Calculated properties

Compound & Space group & Method & Largest on-site spin moment [μB] \\
\hline
VKHFI$_{2}$ & Pmmm & HSE06 & 1.888 \\